{"compound": "sodium silver telluride Na3AgTe2", "space_group": "Ibam, no. 72", "method": "rev-vdW-DF2", "formation energy [eV/atom]": -0.69}
{"compound": "PbSeO3", "space_group": "R3m", "method": "at 0 K, r2SCAN+rVV10", "largest clamped Pockels coefficient r [pm/V]": 7.44, "largest clamped n³r [pm/V]": 66.9, "clamped n³r over the permittivity along the field in the best direction [pm/V]": 5.71}
{"compound": "lithium scandium telluride Li3ScTe3", "space_group": "R-3, no. 148", "method": "a learned potential, at 300 K with vibrations, on a structure that the potential relaxed and DFT didn't", "volume at 300 K with vibrations by a learned potential [Å³ per atom]": 25.73}
{"compound": "Ca(SCN)Cl", "space_group": "Pnma, no. 62", "method": "r2SCAN, of the electrons alone, at long wavelengths", "birefringence": 0.340, "refractive index": 1.866}
{"compound": "intermetallic Li2Pt3", "space_group": "R-3m, no. 166", "method": "DFT (r2SCAN)", "phonon-limited resistivity at 300 K along the best direction [μΩ cm]": 3.49, "ratio of the highest to the lowest resistivity by direction": 66.72, "phonon-limited resistivity at 77 K by Ziman's formula in r2SCAN [μΩ cm]": 0.93, "rise of the phonon-limited resistivity with temperature at 300 K in r2SCAN [% per K]": 0.355, "Drude lifetime of the electrons at 300 K in r2SCAN [fs]": 17.1, "plasma energy in r2SCAN [eV]": 7.42}
{"compound": "LiPtH", "space_group": "P4/mmm", "method": "DFT (r2SCAN)", "volume [Å³/atom]": 9.7}
{"compound": "In3AlSe4", "space_group": "R3m", "method": "hybrid DFT (HSE06)", "theoretical band gap [eV]": 1.42}
{"compound": "lanthanum palladium arsenide LaPdAs", "space_group": "P63/mmc, no. 194", "method": "DFT (r2SCAN)", "volume [Å³/atom]": 22.4}